{"compound": "substrate-free Hf0.5Zr0.5O2 film 6 cation layers thick, cut parallel to the (100) plane of the monoclinic P21/c crystal", "system": "hafnium and zirconium occupying alternate planes, 1 HCl added to each face of the 27 Å² cell", "method": "r2SCAN+rVV10", "remark": "not checked against measurements", "tensile surface stress along the 5.21 Å in-plane lattice vector (compression negative) [N/m]": -0.46, "in-plane surface stress normal to the 5.21 Å lattice vector (positive = tensile) [N/m]": -0.87, "absolute value of the shear surface stress τ_xy with x parallel to the 5.21 Å lattice vector [N/m]": 0.16}